Computed values

At the HISS level, ordered AlP0.625As0.375 in Amm2 (Amm2-ordered, unlike-pair fraction 54%) shows a theoretical band-gap energy of 2.30 eV.
According to GW (G₀W₀@HSE06), BaCaSnO4 in Cmc21 (lattice fixed to that of BaSrSnO4) has a theoretical band-gap energy of 4.74 eV.
According to rev-vdW-DF2, Bi4STe5 in Cm (+1.5% shear strain between [010] and [001]) has a theoretical band-gap energy of 0.30 eV.
At the DD-PBE0 level, FrK2Ag3Sb2 in R-3m (lattice fixed to that of FrRb2Ag3Sb2) shows a theoretical band-gap energy of 1.66 eV.
According to SCAN, NbRuCoPt in Pmmm (+3% biaxial strain in the (001) plane, other dimensions held) has a theoretical band-gap energy of 0.00 eV.
In the lab, PbGeO3 (phase not stated) shows an optical gap of 3.94 eV (powder, nanostructure, flower-like microstructures of nanorods 100-300 nm wide, optical absorption edge). According to rev-vdW-DF2, PbGeO3 (lead metagermanate) in Pmmn has a theoretical band-gap energy of 2.27 eV.
According to HISS, Mo2Al3 in I4/mmm has a theoretical band-gap energy of 0.00 eV.
According to HSE06, Ge4SiC in P3m1 (pressure: 5 GPa) has a theoretical band-gap energy of 0.00 eV.
According to vdW-DF2, Sr6IrO in P-31m (-0.8% uniaxial strain along [0001]) has a theoretical band-gap energy of 0.00 eV.
At the LDA level, Ag3AuIn8 in I4/m shows a theoretical band-gap energy of 0.00 eV.
At the HSE06 level, GaAlBAs3 in Cm shows a theoretical band-gap energy of 1.31 eV.
According to PBEsol, LaAg2Si2 in I4/mmm has a theoretical band-gap energy of 0.00 eV.
According to r2SCAN, Be2HgZn2Se5 in R3m (-1.5% strain applied along the [11-20] axis) has a theoretical band-gap energy of 0.96 eV.
At the BEEF-vdW level, Rh5Pt in Cmmm shows a theoretical band-gap energy of 0.00 eV.
At the revPBE0 level, Ba2GaO3Br in P4/nmm (pressure: 6 GPa) shows a theoretical band-gap energy of 4.45 eV.
At the M05-2X level, C32H30O8S2 in P-1 (at 1 GPa) shows a theoretical band-gap energy of 3.28 eV.